| Crystal | Space group | Case | Theory | Remark | Result |
|---|---|---|---|---|---|
| isolated slab of 7 cation layers cleaved from bulk α-Ga2O3 (corundum, R-3c) along the (10-10) plane | - | indexing cell: 5.0 × 5.0 × 13.4 Å, adsorbates: none | PBEsol on r2SCAN+rVV10 geometries | not checked against measurements; it may have no barrier to the lower form; only metastable | surface energy (mean of both faces) 1.6 J m-2; energy relative to the bulk β (C2/m) phase 497.4 meV per cation; magnitude of the vacuum-level offset between the two faces 0.00 eV |
| a free-standing (001) film of 4 cation layers cut from α-PbO2-type (Pbcn) GeO2 | - | indexed on a 4.3 × 5.3 × 4.8 Å cell, bare | r2SCAN+rVV10 | not checked against measurements | surface energy (mean of both faces) 1.7 J m-2; energy relative to bulk rutile (P42/mnm) 713.5 meV per cation |
| (320) tungsten disilicide surface | - | C11b, slightly misoriented from (110), unreconstructed | LDA on rescaled PBEsol geometries | not checked against measurements | surface energy 2.8 J m-2 |
| a free-standing (111) film of 6 cation layers cut from polar orthorhombic (Pca21) ZrO2 | - | polar axis c, with 1 × (OH⁻ added on the positive face and H⁺ added on the negative face) per 46 Å² cell | PBEsol on r2SCAN+rVV10 geometries | not checked against measurements | surface energy (mean of both faces, relative to the crystal and free H2O at 0 K) 0.9 J m-2; energy with respect to the bulk monoclinic (P21/c) phase and isolated H2O at 0 K 273.9 meV per cation; ΔE_bulk of the parent phase relative to the m-phase (P21/c) 52.3 meV per cation; E_ads per charge pair put on the faces of the bare film by taking up H2O (negative if favourable) -2.216 eV |
| a free-standing (0001) film of 6 cation layers cut from wurtzite (P63mc) ZnO | - | 2×2 cell, with 1 × (O²⁻ added on the positive face and O²⁻ taken off on the negative face) per 36 Å² cell | LDA on r2SCAN+rVV10 geometries | not checked against measurements; unsure, as the film's gap is nearly or fully closed in r2SCAN+rVV10 | surface energy (mean of both faces) 1.6 J m-2; relative energy (bulk P63mc wurtzite taken as zero) 310.0 meV per cation; E_vac(P+ face) − E_vac(P− face) -0.06 eV |
| free-standing (112) slab of tetragonal (P42/nmc) Hf0.5Zr0.5O2 with 8 cation layers | - | hkl for a 3.6 × 3.6 × 5.2 Å cell, Hf/Zr planes alternating, 3 × (O → NH) per face per 37 Å² | r2SCAN on r2SCAN+rVV10 geometries | not checked against measurements; it may have no barrier to the lower form; only metastable | surface energy (mean of both faces, relative to the crystal and free NH3 and H2O at 0 K) 2.9 J m-2; energy with respect to the bulk monoclinic (P21/c) phase and isolated NH3 and H2O molecules at 0 K 938.2 meV per cation |
| TiN | Fm-3m | (153) surface, unreconstructed, vicinal to Ti-ended (111), second lowest-energy edge termination in PBEsol at midway chemical potentials, whose least coordinated atom is Ti with 2 neighbours, stoichiometric | RPBE on rescaled PBEsol geometries | not checked against measurements | surface energy (chemical potentials midway between the pure elements' limits) 3.0 J m-2 |
| isolated SnO2(110) slab of 4 cation planes built from the α-PbO2-like Pbcn phase | - | 2 adsorbed HF per face per 39 Å² surface unit cell, indices based on a 4.7 × 5.7 × 5.2 Å unit cell | LDA on r2SCAN+rVV10 geometries | not checked against measurements | surface energy (mean of both faces, relative to the crystal and free HF at 0 K) -0.5 J m-2; energy above the bulk rutile polymorph (P42/mnm) plus free HF at 0 K -119.5 meV per cation; total energy of the uncleaved crystal relative to that of bulk rutile (space group P42/mnm) 36.8 meV per cation; [E(slab + n HF) − E(bare slab) − n E(HF)]/n -2.478 eV |
| free-standing wurtzite (P6_3mc) GaN(10-10) slab with 6 cation layers | - | p(2×1) cell, clean slab | PBEsol on r2SCAN+rVV10 geometries | not checked against measurements | surface energy (mean of both faces) 1.8 J m-2; relative energy (bulk P63mc wurtzite taken as zero) 304.4 meV per cation; magnitude of the vacuum-level offset between the two faces 0.00 eV |
| free-standing HfO2 slab (parent phase: polar orthorhombic Pca21, orientation: (111), cation layers: 10) | - | Ps along c, 1 × (F⁻ adsorbed on the + face, F replacing O on the − face) per cell of area 45 Å² | r2SCAN on r2SCAN+rVV10 geometries | not checked against measurements | surface energy (mean of both faces, relative to the crystal and free HF and H2O at 0 K) 0.9 J m-2; energy with respect to the bulk monoclinic (P21/c) phase and isolated HF and H2O molecules at 0 K 185.2 meV per cation; ΔE_bulk of the parent phase relative to the m-phase (P21/c) 61.7 meV per cation; energy of reaction of HF with the clean slab to give surface charges and H2O, per charge pair (negative if downhill) -4.490 eV; E_vac(P+ face) − E_vac(P− face) 0.99 eV |